Compound	Case	Theory	Remark	Energetically favored charge state with the Fermi level at the top of the valence band of amorphous InGaZnO4 [e]	Stable charge state with the Fermi level at the conduction band minimum of a-InGaZnO4 [e]
interstitial O near the a-SiO2/a-InGaZnO4 interface (model 2)	d = 1.1 Å from interface 2 into a-SiO2, first shell: 1 In / 1 O (charge +1), 3 In (charge -2)	TASK	one site in one model; shallow levels aren't counted; includes a wider rearrangement of the stack; the defect moves or rebonds away from this site; its depth differs with its charge	1	-2